Computed values

Si2H6 adsorbed on hydroxylated α-cristobalite SiO2(101) with 4.9 single Si–OH groups per nm², non-dissociative adsorption, θ = 0.61 nm⁻² by r²SCAN+rVV10 → minimum non-bonding separation of adsorbate Si from surface O 3.40 angstrom, largest Δd(Si-H) on adsorption -0.003 angstrom, maximum change in Si–Si bond length upon adsorption 0.002 angstrom
monoclinic As2Se3 (P21/c, monoclinic), O(Se), site 4e (2 × As, mean bond length 2.41 Å) by HSE06 (remark: a lower state may be missing) → sole stable charge state 0.00 e
a-In–Ga–Zn–O with cation ratio In:Ga:Zn = 2:1:1, O atom (bonded to 1 In and 2 Ga; 3.76 Å from the defect) at an O vacancy holding two H (charge +2; as one H on metal and a hydroxyl; the missing O was bonded to 4 In; nearest metals In at 2.0 Å, In at 2.3 Å, In at 2.4 Å, In at 2.7 Å and In at 3.6 Å) by r2SCAN (remark: not checked against measurements; a learned potential made the glass; without the cell's charged background, about 0.2 eV higher per unit of positive charge; with the core hole its sign may differ) → O 1s XPS binding energy shift (initial-state approximation) referenced to the mean of all O sites in the defect-free film 0.23 eV, initial-state ΔBE(O 1s) vs. the same atom without the defect 0.24 eV
4H-SiC (P63mc), Si on C's site next to interstitial H, 4H polytype, charge -1, on the C site with 4 Si at 1.89 Å, atom: C with 4 Si at 1.86 to 1.89 Å, 2.3 Å from the defect by r²SCAN ΔSCF (remark: such values missed their lab check) → carbon 1s core-electron binding energy minus its value at the same site in the defect-free lattice -0.90 eV, C 1s binding energy minus its site-averaged value in the defect-free lattice -0.88 eV, initial-state term of ΔEB(C 1s) (defective minus perfect crystal, same site) -0.84 eV, screening contribution to the C 1s binding-energy shift with respect to the corresponding site in the pristine crystal -0.06 eV
zinc-blende ZnS(110), with one H2S for each top Zn, a third of them split into SH and H, reaction S-H* + MoO2Cl2 → S-MoO2Cl* + HCl (first ligand exchange), 1.22 nm² surface cell by ωB97M-V//r²SCAN+rVV10 (remark: r2SCAN+rVV10 missed its lab check on barriers; the reference surface relaxed to a lower form) → surface reaction barrier from the adsorbed reactant, E_act 0.94 eV, TS energy vs. separated reactants 0.06 eV, reverse activation energy from the adsorbed products 0.71 eV, overall energy barrier including desorption (largest rise from any state to a later one) 0.94 eV
aqueous Si(OH)3-OGa(OH)2(H2O), before any attack on the bond shown by the dash by ωB97M-V/SMD//B3LYP-D4 → Wiberg bond index of the Si–O bond to the leaving group 0.82, q_IAO(central Si) 1.95 e, net atomic charge of the leaving O from IAO population analysis -1.03 e, highest occupied molecular orbital (HOMO) energy -11.000 eV, E_LUMO (possibly a diffuse state) 0.360 eV
bare (110)-oriented tungsten surface, C atom (in C10H9ClHf; bonded to H, 2 C and Hf; one of 7 alike) of reacted HfCp2Cl2 (split into C10H9ClHf (on W), H (on W) and Cl (on W)), 0.88 nm⁻² coverage by PBEsol ΔSCF on r²SCAN+rVV10 geometries (remark: its lab check passed, but had no case like this; other products may be lower; a charge-transfer final state, so the main line may lie higher) → C 1s binding energy (referenced to the Fermi level, calibrated to one measured line) 285.06 eV
monoclinic HfO2 (P21/c, monoclinic), W(i) by r2SCAN (remark: this charge state isn't settled) → Bader charge of the W atom in charge state +4 2.32 e
SiMe(NMe2)3 adsorbed on hydroxylated α-Al2O3(0001), with 15.3 bridging OH per nm², non-dissociative adsorption, θ = 0.73 nm⁻² by ωB97M-V//r²SCAN+rVV10 (remark: not checked against measurements) → adsorbate binding energy Eb (more negative = stronger binding) -0.91 eV
the gas-phase reaction Si2Cl6 + HF → Si(SiCl3)FCl2 + HCl by ωB97M(2)//PBE0-D3(BJ) → heat of reaction at 298 K (ΔH, negative if exothermic) -43.0 kJ/mol
β-Si3N4(0001) surface terminated with 6.0 OH nm⁻² and 6.0 NH nm⁻², reaction O-[C3H9Si]* + HfCl4 → O-HfCl3* + [C3H9Si]Cl at a full inhibitor layer of (dimethylamino)trimethylsilane (bound by SiMe3(NMe2) + H* → SiC3H9* + C2H7N; 2.0 per nm²), less one molecule per cell,, 1.50 nm² supercell by ωB97M-V//r²SCAN+rVV10 (remark: not checked against measurements; the slab has a lower form) → apparent activation energy relative to the separated reactants 1.27 eV, ETS − EIS, with the adsorbed state as initial state (IS) 3.20 eV, ΔEr for forming the adsorbed products from the non-interacting reactants -0.38 eV, ΔEr for non-interacting reactants going to non-interacting products 0.33 eV
monoclinic ZnGaInO4 (P2/m, monoclinic), Sn(In)–V(In) center, Ga and Zn ordered in rows, charge -1, spin 1/2, on the In site with 6 O at a mean 2.19 Å and the In site with 6 O at a mean 2.19 Å, about C1 symmetry, nucleus: In with 6 O at 2.14 to 2.22 Å, 5.07 Å from the atom with the most spin by DD-PBE0 on HSE06 geometries (remark: the sign means little, as η is near 1) → ¹¹⁵In nuclear quadrupole coupling constant 157 MHz
clean (001) face of TiSi2 in the C54 structure, surface Ti atom (bonded to 8 Si, and to C and Co of the adsorbate; level with the adsorbate-free surface's top heavy atom) beside reacted CoCp(CO)2 (split into C5H5Co (on Si and Ti), CO (on Ti) and CO (on Si and Ti)), 0.64 nm⁻² coverage by PBEsol ΔSCF on r²SCAN+rVV10 geometries (remark: its lab check passed, but had no case like this; the thin slab distorts; the surface is metastable, as it has a lower form; other products may be lower) → ΔBE(Ti 2p3/2) vs. the substrate peak 0.28 eV
clean CoSi2(111) with the surface stacking sequence Si/Co/Si, C atom (bonded to O and 2 C) of intact adsorbed acetylacetone (enol), 0.91 nm⁻² coverage by r²SCAN on r²SCAN+rVV10 geometries → ground-state partial charge on C from Bader analysis 0.63 e, C Bader charge (core-hole state, incl. hole charge) -0.51 e, ΔN_Bader of the adsorbate (core-hole state minus ground state, overestimates charge transfer) 0.94
*Ru(CH3)Cl(CO)3 + *H → *RuCl(CO)3 + *CH4 on Ru(0001) by RPBE//rev-vdW-DF2 (remark: this method puts whole depositions too far uphill) → reaction energy with each species adsorbed separately -0.64 eV
clean 2×1-reconstructed Si(001) surface, band of the antisymmetric Ge-Si stretch of SiH2 bonded to two Ge (one mode per cell) at the reacting site after the step SiH2(g) → SiH2* (at the two atoms of one dimer (bare Ge and bare Ge)), cell area 2.4 nm² by r²SCAN+rVV10 (remark: the product may have lower forms) → average length of the bonds undergoing the stretching vibration 2.347 angstrom, bond-projected interatomic force constant in Cartesian coordinates 9.0 eV/Å²